{"formula": "cubic Au2ScY", "sg": "Fm-3m", "xc": "r²SCAN+rVV10", "remark": "metallic, and in good metals electrons carry most of the heat", "Debye velocity vD [km s⁻¹]": 1.69, "max. P-wave velocity VP over all directions [km s⁻¹]": 3.73, "minimum sound velocity over all directions [km s⁻¹]": 1.40, "longitudinal acoustic impedance of the polycrystalline aggregate [MRayl]": 38.0, "Cahill's glass limit of the phonon thermal conductivity at room temperature [W/(m·K)]": 0.46}